Simulation summary

threefold F beside Y in HfO2, 2 nm on 1.4 nm of SiO2 with a dipole of +0.2 V; HSE06 trap levels in a Markov noise model with charge-sheet steps; log10 of the burst (telegraph) noise in µV: 1.95